RPBE//rev-vdW-DF2 run on CH3 adsorbed on a Ru(10-15) slab already carrying 2.4 Me-amd per nm², 1.69 nm² cell, Me-amd: N,N'-dimethylacetamidinate (remark: the same calculation in rev-vdW-DF2 missed its lab check on clean surfaces; the clean surface's cell may differ in width) finished: adsorption energy penalty vs. the clean surface (positive = weaker binding) = 0.68 eV